Simulation summary

With r²SCAN, we obtain for BaSrNi2Rh4In8 (#10) an energy of formation of -0.40 eV per atom.
Calculations on Mg4Zn3Se5Te2 (R3m) with SevenNet-l3i5 (machine-learned potential) yield a volume of 21.7 Å³ per atom.
Calculations on PbCdSe2 (#59) with vdW-DF3-opt2 yield a calculated band gap of 0.28 eV.
Calculations on NbW2MoTe8 (P3m1) with rVV10 yield a volume of 27.0 Å³ per atom.